## CsCu2F4Tl in I222
PET-MAD-S 1.6+D3(BJ) (machine-learned potential) results
formation energy per atom: -1.8 eV/atom

## Ba2SnZn2 in C2/c
DFT-HSE06 results
formation energy per atom: -0.4 eV/atom

## GeNi5Pb in P4/mmm
DFT-HSE06 results
formation energy per atom: 0.0 eV/atom

## Mo5Ta2 in C2/m
DFT (LDA) results
remark: doubtful: it includes the strain energy of another functional's geometry
formation energy per atom: -0.1 eV/atom

## Cu2GeS2Se in Cc
DFT-r2SCAN results
formation energy per atom: -0.4 eV/atom

## C2MnSc in P4/nmm
DFT-r2SCAN results
remark: doubtful
formation energy per atom: -0.4 eV/atom

## MgHg2STe2 in Cm
DFT-HSE06 results
formation energy per atom: -0.5 eV/atom

## BiGaSe2 in C2/c
BEEF-vdW results
remark: doubtful: it includes the strain energy of another functional's geometry
formation energy per atom: -0.3 eV/atom

## AlAs3Ga3Sb in R3m
N12 results
formation energy per atom: -0.3 eV/atom

## lanthanum lutetium oxide (LaLuO3) in Imma
MACE-MPA-0 (machine-learned potential) results
formation energy per atom: -3.7 eV/atom

## Fe6CoRh in P-4m2
MACE-MPA-0 (machine-learned potential) results
formation energy per atom: 0.0 eV/atom

## cubic perovskite cesium lead tribromide
WC results
remark: doubtful: it includes the strain energy of another functional's geometry
formation energy per atom: -1.4 eV/atom

## CdCu2S3SeTi in P1
DFT (LDA) results
remark: doubtful: it includes the strain energy of another functional's geometry
formation energy per atom: -0.7 eV/atom

## C5Hf3MoV in Cm
DFT-PBEsol results
formation energy per atom: -0.6 eV/atom

## Ag2Ba2SeTe2 in C2/m
DFT-PBEsol results
formation energy per atom: -1.1 eV/atom

## Ba2HfSSeTe2 in Immm
DFT-HSE06 results
remark: doubtful: it includes the strain energy of another functional's geometry
formation energy per atom: -1.9 eV/atom

## GaSc3 in P63/mmc
DFT-r2SCAN results
formation energy per atom: -0.4 eV/atom

## Lu4Si3GeO14 in R-3m
DFT-PBEsol results
formation energy per atom: -3.1 eV/atom

## Ca3Nb2O9Sr in P-3m1
DFT-PBEsol results
formation energy per atom: -2.9 eV/atom

## PuF3 in P63/m
DFT-r2SCAN results
remark: doubtful: it includes the strain energy of another functional's geometry
formation energy per atom: -4.1 eV/atom
expt.: PuF3 (P-3c1): formation enthalpy -371 kcal/mol (298 K)

## CaAu2 in P6/mmm
RPA@r2SCAN results
formation energy per atom: -0.6 eV/atom

## CsRbPtH4 in I-4m2
DFT-PBEsol results
formation energy per atom: -0.4 eV/atom

## Co2FePd in P3m1
DFT (LDA) results
formation energy per atom: 0.1 eV/atom

## AuBa4Pt in C2/m
DFT (LDA) results
formation energy per atom: -0.5 eV/atom

## Fe5MnPt6 in Immm
DFT-r2SCAN results
remark: not the ground state
formation energy per atom: -0.4 eV/atom

## C4Cl3CoGeO4 in R3
rVV10 results
formation energy per atom: -0.9 eV/atom

## N4SnTiV in Cmc21
TM results
remark: doubtful: it includes the strain energy of another functional's geometry
formation energy per atom: -0.6 eV/atom

## GeMn4SiV2 in P4/mmm
BEEF-vdW results
formation energy per atom: -0.3 eV/atom

## Cu4EuP3 in P4/mmm
DFT-HSE06 results
formation energy per atom: -0.5 eV/atom

## SnGeTe3 in P-31m
rVV10 results
formation energy per atom: -0.1 eV/atom

## ClHSZr in R3m
optB86b-vdW results
remark: doubtful: it includes the strain energy of another functional's geometry
formation energy per atom: -1.5 eV/atom

## Mn5PdCo6 in Cmmm
DFT-PBEsol results
formation energy per atom: 0.1 eV/atom